Calculated properties

PBEsol run on trigonal Mg2Cd3Zn3O8 (space group P3m1), -1.2% isotropic strain within the (11-20) plane finished: volume = 13.3 Å³/atom
PBE+U run on monoclinic V2Se2O11 (space group C2/c) finished: magnetic moment = 0.00 μB/atom
LDA run on spinel CuRh2S4 (space group Fd-3m) finished: formation energy = -0.66 eV/atom
PET-OMAD-S (machine-learned potential) run on rhombohedral Sb3As (space group R-3m), -1.5% isotropic strain within the (0001) plane finished: volume = 27.4 Å³/atom
MACE-MPA-0 (machine-learned potential) run on orthorhombic NaLaHf2O6 (space group Amm2) finished: volume = 13.9 Å³/atom
PBEsol run on tetragonal Ag4FCl3 (space group P4/mmm) finished: hole mass (harmonic mean over directions) = 0.643 m_e, elastic constant C11 = 65.65 GPa, elastic constant C12 = 58.84 GPa, elastic constant C13 = 45.22 GPa, elastic constant C33 = 85.49 GPa
PBEsol run on wurtzite MgTe (space group P63mc), +1.2% biaxial strain in the (0001) plane finished: calculated band gap = 2.25 eV [experiment: unstrained MgTe (β, wurtzite, P63mc): band gap = 3.49 eV (direct)]
PET-MAD-S 1.6 (machine-learned potential) run on NaHg3 (space group Pm-3m) finished: longitudinal speed of sound in a polycrystal = 1.732 km/s, transverse speed of sound in a polycrystal = 0.686 km/s, elastic Debye temperature = 79.43 K
MACE-MPA-0 (machine-learned potential) run on orthorhombic Pd3Ag3Sn2 (space group Pmm2) finished: volume = 17.8 Å³/atom
PBE run on orthorhombic HfVAsP (space group Imm2) finished: volume = 16.9 Å³/atom
PET-OMat-S (machine-learned potential) run on ErZrC4 (space group Pmmm) finished: lowest optical phonon at the zone centre (negative if imaginary) = -228.6 cm⁻¹
revPBE+D3(BJ) run on AgIn (space group P4/mmm) finished: volume = 19.6 Å³/atom
Stillinger-Weber (force field) run on orthorhombic Zn5S3SeTe (space group Imm2) finished: volume = 22.3 Å³/atom
HSE06 run on orthorhombic AlGaAs2 (space group Pmc21) (remark: doubtful: it includes the strain energy of another functional's geometry) finished: energy relative to the Pm order = 0.660 meV/atom
PBE+U run on monoclinic LiV2OF7 (space group Cm) finished: volume = 13.1 Å³/atom
mBJ run on MgSnGe2O7 (space group C2) finished: electron effective mass = 0.41 m_e